Simulation summary

When a Zn atom (bonded to 4 O; 2.01 Å from the defect) at an O vacancy (charge +2; the missing O was bonded to 2 Ga and 1 Zn; nearest metals Ga at 1.8 Å, Zn at 2.0 Å, Ga at 2.1 Å, Ga at 3.3 Å and Ga at 3.7 Å) in amorphous InGaZnO4 with a low mass density of 5.53 g cm⁻³ is calculated with r²SCAN (remark: not checked against measurements; a learned potential made the glass; without the cell's charged background, about 0.2 eV higher per unit of positive charge; with the core hole its sign may differ), the initial-state Zn 1s core-level binding energy shift relative to the Zn average in the defect-free film is -0.06 eV and the Zn 1s binding energy shift without final-state effects, relative to the same atom in the absence of the defect is 0.10 eV.